| formula | case | functional | remark | result |
|---|---|---|---|---|
| interstitial Cl in amorphous In-Ga-Zn oxide (In:Ga:Zn = 2:1:2) | mean over sites, Fermi level at the conduction band minimum, against ½Cl2 | HSE06 (relaxed in HSE06) | a learned potential made the glass; not checked against measurements | E_f (q = -1) -0.75 eV |
| vacant O site near the interface between SiO2 and relaxed Si0.25Ge0.75(001) | within amorphous SiO2 at 3.1 Å from interface 1, bonded neighbors of site: 2 Si, EF − EV(Si0.25Ge0.75) = 0, vs. molecular O2 | HSE06 | one site in one model; not converged with the cell's size; not checked against measurements | E_f (q = +2) 8.95 eV; E_f (q = +1) 8.25 eV |
| oxygen interstitial (O_i) in the vicinity of the monolayer MoS2/a-Al2O3 interface | 0.2 Å into the monolayer MoS2 from interface 1, bonded to 1 S at charge 0, bonded to 1 Al + 1 S at charge -2, Fermi level at the VBM of monolayer MoS2, against O2 molecules | HISS | one site in one model; includes a wider rearrangement of the stack; the defect moves or rebonds away from this site; not converged with the cell's size; not checked against measurements | E_f (q = 0) -0.57 eV |
| Si monovacancy in the vicinity of the Si0.75Ge0.25(110)/SiO2 interface with Si0.75Ge0.25 biaxially strained to the Si lattice parameter | 2.9 Å inside Si0.75Ge0.25 measured from interface 1, 2 Ge + 2 Si first neighbours, Fermi energy at the top of the Si0.75Ge0.25 valence band, μ_Si referenced to Si | HSE06 | one site in one model; the carrier is trapped on other atoms nearby; not checked against measurements | E_f (q = -1) 3.64 eV |
| CC(O)CHC(O)O on Rh(100) | - | optB88-vdW//rev-vdW-DF2 | the same calculation in rev-vdW-DF2 missed its lab check | formation energy w.r.t. CH4(g) + H2O(g) + H2(g) 5.07 eV |
| CC(CF3)O adsorbed on Ir(100) | - | optB88-vdW//rev-vdW-DF2 | the same calculation in rev-vdW-DF2 missed its lab check | formation energy relative to CH4(g), H2O(g), HF(g) and H2(g) 4.86 eV |
| SiH2CH3 adsorbed on a Ni/Si-terminated NiSi(111) slab already carrying 1.3 iPr-amd per nm² | 1.54 nm² cell, iPr-amd: N,N'-diisopropylacetamidinate | optB88-vdW//rev-vdW-DF2 | the same calculation in rev-vdW-DF2 missed its lab check on clean surfaces | formation energy w.r.t. CH4(g) + SiH4(g) + H2(g) -0.64 eV |
| CH2C(CH2)NH adsorbed on Al-terminated NiAl(100) | - | rev-vdW-DF2 | this method missed its lab check | formation energy w.r.t. CH4(g) + NH3(g) + H2(g) 0.82 eV |
| Hf(HBr)N adsorbed on the Hf/N-terminated HfN(100) surface | - | RPBE//rev-vdW-DF2 | the same calculation in rev-vdW-DF2 missed its lab check | ΔEf [Hf(s), HBr(g), NH3(g), H2(g) reference] 0.59 eV |
| CH2CHCH2-precovered (5.2 nm⁻²), Si-terminated NiSi2(111) with adsorbed SiH2I | A = 1.15 nm² | rev-vdW-DF2 | this method missed its lab check on clean surfaces; the surface itself rearranges; the layer has a lower arrangement that the search missed; the search may have missed a lower arrangement of the layer | formation energy w.r.t. SiH4(g) + HI(g) + H2(g) -1.11 eV; adsorption energy penalty vs. the clean surface (positive = weaker binding) 0.46 eV |
| O vacancy occupied by a single H atom in amorphous In-Hf-Zn-O (In:Hf:Zn = 3:1:2) | site average, EF at the conduction-band edge, referenced to ½O2 and ½H2 | HSE06 | a learned potential made the glass; not checked against measurements; some of its traps are shallow in r2SCAN, and may ionise in a larger cell; at some sites another trap is over 1 eV lower | E_f (q = -1) 4.36 eV |
| atomic Al adsorbed on Al/Ir-terminated IrAl(110) precovered with 7.8 Cl per nm² | 1.02 nm² cell | optB88-vdW//rev-vdW-DF2 | the same calculation in rev-vdW-DF2 missed its lab check on clean surfaces; the surface itself rearranges; the layer rearranges into a higher form than its reference, and a lower one may exist; an adsorbed state may be short-lived | formation energy against Al(s) 0.74 eV; adsorption energy penalty vs. the clean surface (positive = weaker binding) 1.66 eV |
| atomic N adsorbed on Mo(321) precovered with 14.4 NH per nm² | 1.11 nm² cell | r2SCAN+rVV10//rev-vdW-DF2 | the same calculation in rev-vdW-DF2 missed its lab check on clean surfaces; the layer rearranges into a higher form than its reference, and a lower one may exist; the search may have missed a lower arrangement of the layer | formation energy with NH3(g) and H2(g) as reference states -0.09 eV; adsorption energy penalty vs. the clean surface (positive = weaker binding) 0.77 eV |
| SiH3 adsorbed on Pt(111) | - | r2SCAN+rVV10//rev-vdW-DF2 | the same calculation in rev-vdW-DF2 missed its lab check | formation energy with SiH4(g) and H2(g) as reference states -1.43 eV |
| F at an interstitial site in low-density amorphous InGaZnO4, ρ = 5.24 g cm⁻³ | site where it relaxes to a fluoride ion in the -1 charge state, F coordinated to Zn (2.05 Å) and In (2.19 Å), Fermi level at the CBM, relative to ½F2 | HSE06 | a learned potential made the glass; not checked against measurements; one site in one model | E_f (q = -1) -3.18 eV |
| interstitial carbon near the interface between amorphous Al2O3 and the underlying amorphous InGaZn4O7 | 0.1 Å into the amorphous Al2O3 from interface 2, bonded to 2 O + 1 Zn at charge +3, bonded to 1 Ga + 1 O + 1 Zn at charge 0, Fermi level at the VBM of amorphous InGaZn4O7, against graphite | r2SCAN | one site in one model; includes a wider rearrangement of the stack; not checked against measurements | E_f (q = +1) 2.16 eV; E_f (q = 0) 4.05 eV |
| Cl on O's site in amorphous Ga-Zn oxide (Ga:Zn = 1:2) | at an O site originally bonded to Ga at 1.85 Å, Zn at 2.01 Å, Zn at 2.01 Å, Zn at 2.10 Å, Fermi level at the conduction band minimum, against ½Cl2 and ½O2 | HSE06 (relaxed in HSE06) | a learned potential made the glass; not checked against measurements; one site in one model; may include the glass's own relaxation; includes a lasting rearrangement of the glass | E_f (q = +1) 1.98 eV |
| interstitial carbon near the interface between amorphous HfO2 and the underlying amorphous InGaZn4O7 | 0.4 Å into the amorphous HfO2 from interface 2, bonded to 3 O at charge +4, bonded to 2 O + 1 Zn at charge +2, Fermi level at the VBM of amorphous InGaZn4O7, against graphite | HISS | one site in one model; not converged with the cell's size; not checked against measurements | E_f (q = +3) -6.78 eV |
| N(CH3)2-precovered (3.7 nm⁻²), Si-terminated Mo3Si(110) with adsorbed SiH3SiHSiH3 | A = 1.35 nm² | RPBE//rev-vdW-DF2 | the same calculation in rev-vdW-DF2 missed its lab check on clean surfaces; the layer rearranges into a higher form than its reference, and a lower one may exist; an adsorbate has partly split; the search may have missed a lower arrangement of the layer | formation energy with SiH4(g) and H2(g) as reference states -0.44 eV; adsorption energy penalty vs. the clean surface (positive = weaker binding) 0.64 eV |
| CHOH on Ru(10-15) precovered with 1.8 ethylbenzene molecules per nm² | 1.69 nm² cell, PhEt: ethylbenzene | optB88-vdW//rev-vdW-DF2 | the same calculation in rev-vdW-DF2 missed its lab check on clean surfaces | formation energy w.r.t. CH4(g) + H2O(g) + H2(g) 0.85 eV |
| cyclo-C(CH2CH2)CHCHCHCH–Ru adsorbed on the mixed Al–Ru termination of RuAl(110) | - | optB88-vdW//rev-vdW-DF2 | the same calculation in rev-vdW-DF2 missed its lab check | ΔEf (vs. Ru(s), CH4(g), H2(g)) 6.58 eV |
| CH adsorbed on Ni-terminated δ-Ni2Si(100) (axes b < a < c) precovered with 15.3 Si per nm² | 1.05 nm² cell | rev-vdW-DF2 | this method missed its lab check on clean surfaces | formation energy with CH4(g) and H2(g) as reference states 0.50 eV; adsorption energy penalty vs. the clean surface (positive = weaker binding) -1.05 eV |
| missing N atom near the interface of amorphous Al2O3 with amorphous Si3N4 | a-Si3N4, 1.2 Å from interface 2, 3-Si-bonded site, EF at a-Si3N4 VBM, chemical potential from the N2 molecule | HISS | one site in one model; the defect moves or rebonds away from this site; not checked against measurements | E_f (q = +1) 2.34 eV; E_f (q = 0) 5.34 eV |
| As vacancy near the interface of pseudomorphic In0.5Al0.5As on In0.5Ga0.5As(001) | 2.2 Å into the In0.5Al0.5As from interface 1, at a site bonded to 2 Al + 2 In, Fermi level at the VBM of In0.5Ga0.5As, against grey As | r2SCAN | one site in one model; not checked against measurements | E_f (q = +3) 3.86 eV; E_f (q = +1) 2.77 eV; E_f (q = 0) 3.35 eV; E_f (q = -1) 3.83 eV |